When Li3Se4 in P1, no. 1 is calculated with r2SCAN+rVV10, the incompressibility is 27 GPa.
We ran r2SCAN meta-GGA on W2Tc5Ge2 in Cmcm, no. 63 and found that its ΔEf is -0.1 eV/atom.
When CaNi2Al8 in Pbam, no. 55 is calculated with r2SCAN meta-GGA, the volume is 16 Å³/atom.
When Al2Ta6O11 in P-3m1, no. 164 is calculated with r2SCAN meta-GGA, the net magnetic moment μ is 0.0 Bohr magnetons per atom.
When TaV2O6 in P1, no. 1 is calculated with Boltzmann equation in the hybrid HSE06 (remark: without scattering by spins), the κL anisotropy (max/min) at 300 K from the HSE06 phonon BTE is 1.28, the phonon thermal conductivity κph in the direction where it is lowest, from the Boltzmann equation with HSE06 at 300 K is 8.86 W/m-K and the average κL at 300 K (HSE06, BTE) is 10.21 W/m-K.
We ran HSE06 with spin-orbit coupling where it matters, at 300 K on KNbSe2 in P63/mmc and found that its HSE06 electron DOS mass is 3.17 mₑ.
We ran r2SCAN+rVV10 on Mo(PO4)N in P4/n, no. 85 and found that its volume is 12 Å³/atom.
We ran r2SCAN meta-GGA on the (211) LiAuZn2 surface in Fm-3m, no. 225 and found that its surface energy is 1.1 J m⁻².
We ran anisotropic Eliashberg theory in r2SCAN on antiperovskite Ni3ZnN (spin-orbit: if heavy) and found that its Tc (anisotropic Eliashberg, r2SCAN, any SOC correction included) is 10.8 K.
We ran the Boltzmann equation for a metal (on r2SCAN's electron-phonon coupling, with PBEsol's spin-orbit correction) on Hf3B4Se in P-6m2, no. 187 (spin-orbit: if heavy) and found that its resistivity due to phonon scattering at 300 K, calculated with the r2SCAN functional and any correction for spin-orbit interaction is 11.67 μΩ·cm, its ρph(300 K) along the best-conducting direction (r2SCAN, SOC-corrected where applicable) is 10.40 μΩ·cm, its resistivity anisotropy ρ_max/ρ_min (r2SCAN, with any spin-orbit correction) is 1.48, its electron MFP at 300 K (r²SCAN, incl. SOC correction if any) is 30.2 nm, its electron momentum relaxation time at 300 K (Drude model) is 38.0 fs and its r2SCAN square-wire resistivity ρ (w = 8 nm, T = 300 K, any SOC correction included) is 41.0 μΩ·cm.
We ran linear response in r2SCAN on BaAl3 in Cmcm, no. 63 (spin-orbit: if heavy) and found that its electron-phonon interaction constant λ is 0.48.
We ran r2SCAN+rVV10 on the (111) Zr5SnTe2 surface in I4/mcm, no. 140 and found that its workfunction is 3.9 eV.